We ran transition-state theory on HSE06-D3(BJ)//r2SCAN+rVV10 on the reaction O-H* + MoCl5 → O-MoCl4* + HCl on methylated amorphous SiO2 with 2.8 × 10¹⁴ Si-CH3/cm² and 1.4 × 10¹⁴ OH/cm² (SiOCH model) (10 Pa gas pressure, 1.45 nm² cell) (remark: not checked against measurements; one patch of a glass that a learned potential made; the slab may have a lower form) and found that its Ea,des of the gaseous product at 250 °C (Arrhenius) is 0.24 eV and its log10 of the rate coefficient for desorption of the gaseous product in s⁻¹ at 250 °C is 11.7.